Simulation summary

Within PBEsol ΔSCF on r2SCAN+rVV10 geometries, an N atom (bonded to 2 C and Ta; one of 4 alike) of intact adsorbed Ta(NMe2)5 on non-crystalline HfO2 carrying 6.7 OH per nm² of surface (adsorbate coverage of 0.84 per nm²) (remark: not checked against measurements; one small patch, and a learned potential made the glass; a bond of the surface opens) is found to have a N 1s binding energy shift with respect to N bonded to 2 C and Ta in gaseous pentakis(dimethylamido)tantalum, average of 5 such atoms of -0.55 eV.
An N atom (in C12H30MoN4; bonded to C and Mo, and to W of the surface; one of 2 alike) of reacted Mo(NtBu)2(NMe2)2 (split into C10H24MoN3 (on W) and C2H6N (on W)) on clean W(110) surface (adsorbate coverage of 0.67 per nm²) was studied in RPBE ΔSCF on r2SCAN+rVV10 geometries (remark: not checked against measurements; other products may be lower), where its core-level N 1s binding-energy shift (relative to N bonded to C and Mo in gaseous Mo(NtBu)2(NMe2)2, after adding the adsorbate-free surface's work function) equals -0.35 eV.
An N atom (in C8H24N4Ta; bonded to 2 C and Ta; N-C 1.45 to 1.46 Å, N-Ta 2.01 Å) of reacted Ta(NMe2)5 (split into C8H24N4Ta (on Al and Ru), C2H5N (on Al and Ru) and H (on Ru)) on bare RuAl(110) (coverage 1.00 per nm²) was studied in RPBE ΔSCF on r2SCAN+rVV10 geometries (remark: not checked against measurements; other products may be lower), where its core-level N 1s binding-energy shift (relative to N bonded to 2 C and Ta in gaseous Ta(NMe2)5, a mean over 5 such atoms, after adding the adsorbate-free surface's work function) equals 0.13 eV.
An N atom (bonded to 1 H at 1.02 Å and 2 Si at 1.69 to 1.72 Å; 2.8 Å from the defect's centre; 2.8 Å into the amorphous Si3N4 from the interface at the metal face (0001) of Al0.25Ga0.75N) at an N dangling bond (backed by two Si and one Ga) (charge -1; 1.1 Å into the amorphous Si3N4 from the interface at the metal face (0001) of Al0.25Ga0.75N) in a stack of Al0.25Ga0.75N with Si3N4 films on its polar faces was studied in PBEsol ΔSCF on HSE06 geometries (remark: atoms' shifts narrowly missed their lab check; one small model of the interface; includes this model's interface dipole), where its N 1s BE shift (reference: mean line position inside defect-free Al0.25Ga0.75N) equals -0.35 eV, its ΔE_init(N 1s) relative to the mean binding energy inside defect-free Al0.25Ga0.75N equals -1.18 eV and its final-state contribution to the N 1s binding-energy shift relative to the mean line inside defect-free Al0.25Ga0.75N equals 0.83 eV.
An N atom (bonded to 4 Ti at 2.02 to 2.17 Å and 1 Al at 2.06 Å; bonded to the added Al; 0.3 Å into the electrode from the electrode's outer plane) at Al on Ti's site (in the electrode's outer plane) in a stack of monoclinic HfO2(010) between TiN(001) electrodes with 7.5 more O per nm² was studied in r2SCAN ΔSCF (remark: atoms' shifts narrowly missed their lab check; one small model of the interface), where its ΔBE (N 1s, same atom, with defect minus without) equals -0.26 eV.
An N atom (bonded to 3 Si at 1.85 to 1.87 Å and 1 Se at 1.93 Å; bonded to the added Se; 3.4 Å into the amorphous Si3N4 from the interface) at an N dangling bond (backed by two Si) with Se in place of the N (charge +2; 5.3 Å into the amorphous Si3N4 from the interface) in a stack of SiO2 on Si3N4 was studied in r2SCAN ΔSCF on HSE06 geometries (remark: atoms' shifts narrowly missed their lab check; one small model of the interface), where its N 1s chemical shift from the average binding energy in the bulk-like region of the amorphous Si3N4 in the absence of the defect equals 2.31 eV.
Within r2SCAN ΔSCF on r2SCAN+rVV10 geometries, an N atom (in C8H26N4Zr; bonded to H, 2 C and Zr; donating an H bond to O; one of 2 alike) of reacted Zr(NMe2)4 (turned into C8H26N4Zr (with H2 from the slab, on O)) on hydroxylated anatase TiO2(001), with 4.7 terminal OH per nm² (coverage 0.78 per nm²) (remark: not checked against measurements; the real surface's full reconstruction is left out; other products may be lower) is found to have a ΔEb(N 1s) vs. gas-phase Zr[N(CH3)2]4 (N bonded to 2 C and Zr) of 2.13 eV, an initial-state N 1s binding-energy shift vs. N bound to 2 C and Zr in Zr(NMe2)4(g) of 2.58 eV and a ΔEFS, final-state part of the N 1s CLS referenced to N bound to 2 C and Zr in gaseous Zr(N(CH3)2)4 of -0.45 eV.
Within r2SCAN ΔSCF on r2SCAN+rVV10 geometries, an N atom (in C9H24N3O3Zr; bonded to 2 C and Zr; one of 3 alike) of the adsorbed product of the step O-Zr(NEtMe)3* + O3 → O-Zr(NEtMe)2(NMeCHMe-OOOH)* (earlier: Zr(NEtMe)4 binds at O-H and loses NEtMe as HNEtMe) on hydroxylated α-cristobalite SiO2(101) (single silanols, 4.9 OH/nm²) (adsorbate coverage of 0.61 per nm²) (remark: not checked against measurements; the product may have lower forms) is found to have a N 1s photoemission binding-energy shift ΔEb from the N site bonded to 2 C and Zr in an isolated TEMAZr molecule of 0.16 eV, an initial-state part of the N 1s shift (relative to N bonded to 2 C and Zr in gaseous Zr(NEtMe)4) of 0.68 eV and a final-state (screening) part of the N 1s shift (relative to N bonded to 2 C and Zr in gaseous Zr(NEtMe)4) of -0.52 eV.